DFT results

HISS gives one added water molecule (whole or as two hydroxyls) in amorphous In-Ga oxide (In:Ga = 2:1) (at a site beside a void where it rests at charge 0 as two hydroxyls, with O bonded to Ga at 1.88 Å, Ga at 1.98 Å, and O bonded to In at 2.14 Å, In at 2.20 Å) (remark: a learned potential made the glass; not checked against measurements, and a related check on crystals missed; one site in one model) an energy of the hydroxyl pair with respect to the undissociated molecule of -0.13 eV.
scalar-relativistic MP2 gives an isolated neutral O–Te atom pair (lowest electronic state found, relative to the separate atoms) (remark: not checked against measurements) an E_int at R = 1.1 Å of 39.29 eV, an E_int at R = 1.2 Å of 20.86 eV, an E_int at R = 1.3 Å of 9.561 eV, an E_int at R = 1.4 Å of 2.824 eV, an E_int at R = 1.5 Å of -1.043 eV and an E_int at R = 1.6 Å of -3.125 eV.